## Zr$_{2}$GaAl$_{5}$ (No. 55)
r²SCAN results
color coordinate L*: 73
color coordinate a*: 2
CIE b*: -4
metric chroma C*$_{ab}$: 5

## SrAg2BSe4 (I222)
r²SCAN results
V/N: 22.4 A^3/atom

## Rb3InH6 (Cmc21)
r²SCAN results
electron effective mass for density of states calculations: 0.73 m₀
N$_{C}$ (300 K): 1.6e+19 cm⁻³
spacing of the two lowest CBs: 0.44 eV
m$_{h}$: 3.6 m₀
m$_{h}$* (DOS): 5.3 m₀
valence-band effective DOS at 300 K: 3e+20 cm⁻³

## Mg$_{23}$Ga$_{6}$ (No. 225)
r²SCAN results
average Bader charge of Mg: 0.98 e
average Bader charge of Ga: -3.76 e

## Ti$_{3}$Nb$_{3}$Sn$_{2}$ (No. 25)
r²SCAN results
total spin moment M$_{spin}$ with spin–orbit coupling (SOC): 3.43 μB per formula unit

## KNaCoCl$_{4}$ (No. 11)
r²SCAN+U+rVV10 results
electron effective mass for density of states calculations: 21 m₀
N$_{C}$ (300 K): 2.4e+21 cm⁻³
energy separation to the next conduction band of the same spin: 0.00 eV
m$_{h}$: 18 m₀
m$_{h}$* (DOS): 13 m₀
valence-band effective DOS at 300 K: 1.1e+21 cm⁻³

## BaMg9In2 (I41/amd)
r²SCAN results
ΔH$_{f}$: -0.16 eV/atom

## Y3Mg2AgAu2In (Amm2)
r²SCAN results
Drude plasma frequency: 3.71 eV
Fermi-surface rms average of v$_{F}$: 4.36 ×10⁵ m/s
product of resistivity and mean free path: 17.5 ×10⁻¹⁶ Ω m²
plasma frequency along the direction where it is lowest: 2.78 eV
highest plasma frequency ω$_{p}$ in any direction: 5.07 eV
ρ$_{0λ}$ along the best axis: 9.51 ×10⁻¹⁶ Ω m²

## CaZnO2 (Pnma)
r²SCAN results
band gap pressure coefficient: -14.9 meV/GPa
calculated dE_g/d ln V: 1.58 eV
calculated direct band gap deformation potential ∂E$_{g}$,dir/∂ln V: 0.78 eV
B: 106 GPa

## FeNi$_{3}$Al$_{4}$ (No. 123)
r²SCAN results
volume-normalized absorption cross section of a small nanosphere in water (400–700 nm): 21 μm²/μm³
volume-normalized absorption cross section of a small nanosphere in water (700–1350 nm): 6.8 μm²/μm³

## Ti6Sn5 (P63/mmc)
r²SCAN results
Ti 3d PDOS per atom integrated over occupied states: 3.0
titanium 3d band centre (filled states only, Fermi level at zero): -1.39 eV
Sn 5s PDOS per atom integrated over occupied states: 1.4
tin 5s band centre (filled states only, Fermi level at zero): -7.80 eV
Sn 5p PDOS per atom integrated over occupied states: 3.0
tin 5p band centre (filled states only, Fermi level at zero): -2.98 eV

## Cs$_{2}$AgHCl$_{6}$ (No. 136)
r²SCAN+rVV10 results
energy separation between the two highest valence bands: 0.00 eV

## 2H-CuInO$_{2}$ (No. 194)
r²SCAN results
first-neighbor distance r(Cu–O): 1.83 Å
first-neighbor distance r(In–O): 2.18 Å

## Sr2ZnGa3Ge4 (P-4m2)
r²SCAN results
Sr 4d projected DOS at the Fermi level (states/eV per Sr atom): 0.11
Zn 3d projected DOS at the Fermi level (states/eV per Zn atom): 0.005
Ga 4s projected DOS at the Fermi level (states/eV per Ga atom): 0.068
Ga 4p projected DOS at the Fermi level (states/eV per Ga atom): 0.14
Ge 4s projected DOS at the Fermi level (states/eV per Ge atom): 0.043
Ge 4p projected DOS at the Fermi level (states/eV per Ge atom): 0.22

## Cu$_{2}$MnGaSe$_{4}$ (No. 121)
r²SCAN results
saturation magnetic polarisation J$_{s}$: 0.26 T
spin polarization at the Fermi level: 100 %

## HfRhIrIn (F-43m), 193Ir Mössbauer spectrum
r²SCAN results
chemical isomer shift of Ir relative to iridium metal: 0.22 mm/s
quadrupolar splitting for Ir: 0.00 mm/s